First-principles data

| Crystal | Functional | Total energy with respect to the Pca21 structure [meV atom⁻¹] |
|---|---|---|
| tetragonal hafnium oxide | rVV10 | 24.50 |